Computed values

alpha-GaN, W_Ga defect, charge +3, atom: Ga with 4 N at 1.91 to 2.08 Å, 3.3 Å from the defect / r²SCAN / net Bader charge on Ga in the ground state 1.62 e / shift in the QTAIM atomic charge of Ga from its value in the defect-free crystal 0.01 e